{"compound": "cubic Cs₂BiF₆(111) surface", "space_group": "Fm3̄m, #225", "system": "slab thickness = 5.4 Å", "method": "LDA", "work function φ [eV]": 5.84}
{"compound": "tetragonal ScTe (scandium monotelluride)", "space_group": "P4/nmm, #129", "system": "(110) face, slab thickness = 8.4 Å", "method": "r²SCAN+SOC", "remark": "doubtful", "work function φ [eV]": 3.27}
{"compound": "Ta2Mo", "space_group": "C2/m", "system": "(100) surface, 8.0 Å film", "method": "HSEsol", "work function φ [eV]": 4.01}
{"compound": "Ti6Ta2Mo", "space_group": "P-3", "system": "(11-20) surface, 7.8 Å film", "method": "r²SCAN+SOC", "work function φ [eV]": 3.62}
{"compound": "tetragonal Zr₄PdAu(110) surface", "space_group": "P4/mmm, #123", "system": "slab thickness = 7.0 Å", "method": "PBEsol", "work function φ [eV]": 3.81}
{"compound": "tetragonal Ti₂TaSb(110) surface", "space_group": "P4/mmm, #123", "system": "slab thickness = 7.3 Å", "method": "PBEsol", "work function φ [eV]": 4.29}
{"compound": "Co₃Zn₂Ge₂", "system": "slab model of the (0001) surface, with a thickness of about 13 Å, orientation given in the ordered crystal's own axes", "method": "HSE06", "work function φ [eV]": 3.93}
{"compound": "monoclinic La₃Co₂Ni₄(010) surface", "space_group": "C2/m, #12", "system": "slab thickness = 4.0 Å", "method": "PBEsol", "work function φ [eV]": 3.34}
{"compound": "tetragonal VCo₄Al₅(101) surface", "space_group": "P4/mmm, #123", "system": "slab thickness = 11.0 Å", "method": "PBEsol", "work function φ [eV]": 4.21}
{"compound": "rhombohedral Zr₃TiTe₈", "space_group": "R3̄m, #166", "system": "atomically thin sheet, 1 layer thick", "method": "r²SCAN+SOC", "work function φ [eV]": 4.96}
{"compound": "monoclinic Ta₄WC₅(100) surface", "space_group": "C2/m, #12", "system": "slab thickness = 9.0 Å", "method": "vdW-DF-cx", "work function φ [eV]": 4.04}
{"compound": "orthorhombic Mn₂Rh₃Si(010) surface", "space_group": "Cmmm, #65", "system": "slab thickness = 18.9 Å", "method": "r2SCAN", "work function φ [eV]": 4.65}
{"compound": "Co2Ni3As2", "system": "(010) film, about 11 Å thick (on the ordered crystal's own axes), with Ru for the outermost Co", "method": "LDA", "work function φ [eV]": 4.52}
{"compound": "monoclinic Ta₂Nb₄CN₅(100) surface", "space_group": "C2/m, #12", "system": "slab thickness = 11.3 Å", "method": "r²SCAN+SOC", "work function φ [eV]": 3.61}
{"compound": "beta-dichromium nitride(101̄0) surface", "space_group": "P3̄1m, #162", "system": "slab thickness = 8.2 Å", "method": "r2SCAN", "work function φ [eV]": 4.32, "lab value": "Cr2N (P-31m): work function = 3.45 eV (film, ion-plasma coating, glow-discharge cleaned, contact potential difference)"}
{"compound": "Mg₅Cu", "system": "slab model of the (101̄0) surface, thickness ≈ 9 Å, indexed as {11-20} in the underlying hexagonal cell, In substituted for the outermost Mg", "method": "optB88-vdW", "work function φ [eV]": 4.05}
{"compound": "tetragonal Mg₄SnSb(101) surface", "space_group": "P4/mmm, #123", "system": "slab thickness = 3.9 Å", "method": "HSE06", "work function φ [eV]": 2.81}
{"compound": "hexagonal LuCuAl(101̄0) surface", "space_group": "P6̄2m, #189", "system": "slab thickness = 12.1 Å", "method": "BEEF-vdW", "work function φ [eV]": 3.56}
{"compound": "ZrSnTe₂S₂", "system": "atomically thin sheet", "method": "MS-B86bl", "work function φ [eV]": 5.35}
{"compound": "tetragonal CaPdGa₂Ge(100) surface", "space_group": "I4mm, #107", "system": "slab thickness = 4.1 Å", "method": "LDA", "work function φ [eV]": 3.65}
{"compound": "Au₅Cu", "system": "slab model of the (010) surface, ~8 Å thick ({11-20} of the parent hexagonal lattice)", "method": "optPBE-vdW", "work function φ [eV]": 5.21}
{"compound": "rhombohedral Mg₄Au₃As(101̄0) surface", "space_group": "R3̄m, #166", "system": "slab thickness = 4.0 Å", "method": "r2SCAN", "work function φ [eV]": 4.08}
{"compound": "trigonal GePbC(112̄0) surface", "space_group": "P3̄m1, #164", "system": "slab thickness = 5.8 Å", "method": "PBEsol", "work function φ [eV]": 4.58}
{"compound": "monoclinic Ca₅LaN₄(010) surface", "space_group": "C2/m, #12", "system": "slab thickness = 3.6 Å", "method": "PBEsol", "work function φ [eV]": 2.16}
{"compound": "orthorhombic BaIrIn₂(110) surface", "space_group": "Cmcm, #63", "system": "slab thickness = 4.1 Å", "method": "HSE06", "remark": "doubtful", "work function φ [eV]": 3.30}
{"compound": "Ti2GeSi3", "space_group": "Pmm2", "system": "(110) surface, 6.7 Å film", "method": "PBEsol", "work function φ [eV]": 3.96}
{"compound": "HgSb₂", "system": "slab model of the (110) surface, ≈10-Å-thick layer", "method": "TM", "work function φ [eV]": 4.31}
{"compound": "hexagonal Sc₆PtSe₂(101̄0) surface", "space_group": "P6̄2m, #189", "system": "slab thickness = 6.5 Å", "method": "MS-B86bl", "work function φ [eV]": 3.01}
{"compound": "orthorhombic Ba₃SnCl₂(100) surface", "space_group": "Immm, #71", "system": "slab thickness = 9.5 Å", "method": "r2SCAN", "work function φ [eV]": 2.23}
{"compound": "Zr₃RhCo₂Ga₃", "system": "slab model of the (101̄0) surface, about 12 Å thick, orientation given in the ordered crystal's axes, with nickel in place of the outermost cobalt", "method": "optB88-vdW", "work function φ [eV]": 3.79}
{"compound": "tetragonal LaOsGe₃(100) surface", "space_group": "I4mm, #107", "system": "slab thickness = 13.2 Å", "method": "r²SCAN+D3(BJ)", "work function φ [eV]": 4.16}
{"compound": "tetragonal RuCo₄Al₅(110) surface", "space_group": "P4/mmm, #123", "system": "slab thickness = 8.1 Å", "method": "HSE06", "work function φ [eV]": 4.75}